Calculated properties

Task: estimate the r2SCAN with HSE06 band edges result for a Mg interstitial in Mg₂SSe (P3m1) (in the growth regime where the defect forms most readily) (remark: further charges may be stable).
Answer: formation energy (EF = Eg/2) 0.28 eV

Q: What does r2SCAN+rVV10 with HSE06 band edges give for an interstitial H atom in Cd₂HgSSe₂ (Cmc2₁) (in the growth regime where the defect forms most readily)?
A: The formation energy (EF = Eg/2) is 1.03 eV.

Task: estimate the r2SCAN with HSE06 band edges result for a Zn monovacancy in As₄Ca₃Cu₂Zn₂ (P3̄m1) (in the growth regime where the defect forms most readily).
Answer: formation energy (EF = Eg/2) -0.50 eV

Task: estimate the r2SCAN with HSE06 band edges result for an O interstitial in orthorhombic yttrium tungstate (in the growth regime where the defect forms most readily).
Answer: formation energy (EF = Eg/2) 2.15 eV

Q: What does r2SCAN with HSE06 band edges give for F substituting for O in strontium bismuth niobium oxide (Cmc2₁) (Wyck. 4a, frac. coords. 0 0.3 0.46, most defect-favoring growth limit) (remark: further charges may be stable)?
A: The formation energy (EF = Eg/2) is -0.68 eV.

Q: What does r2SCAN with HSE06 band edges give for an interstitial H atom in barium magnesium carbonate (R3̄) (in the growth regime where the defect forms most readily)?
A: The formation energy (EF = Eg/2) is 1.82 eV.

Q: What does r2SCAN with HSE06 band edges give for a Ca monovacancy in Ca₃O₄Sr (Pm3̄m) (in the growth regime where the defect forms most readily)?
A: The formation energy (EF = Eg/2) is 0.05 eV.

Q: What does r2SCAN with HSE06 band edges give for antisite Sn on the vanadium sublattice in O₈SnSrV₂ (C2/c) (in the growth regime where the defect forms most readily)?
A: The formation energy (EF = Eg/2) is 3.05 eV.